Lu8Si5C (space group I-4) by PBEsol -> energy of formation -0.6 eV per atom